## Ti$_{2}$NiPt [P4mm]
PET-OMat-S (machine-learned potential) results
softest optical mode frequency at q = 0 (negative if unstable): 103.8 cm^-1

## α-germanium monotelluride [R3m]
HSE06 results
softest optical mode frequency at q = 0 (negative if unstable): 107.2 cm^-1